Computed values

When cubic TaMnFeGe (space group F-43m, no. 216) is calculated with DFT (r2SCAN), the electronic dielectric constant is 27.9, the ionic contribution to the dielectric constant is 33.6, the refractive index (RI) is 5.28, the birefringence δ is 0.000, the sub-bandgap reflectance is 0.464 and the electronic dipole polarizability is 10.9 Å³ per formula unit.

We ran r2SCAN and r2SCAN+rVV10 on rhombohedral platinum disulphide (PtS2) (space group R-3m, no. 166) and found that its static εr is 12.1.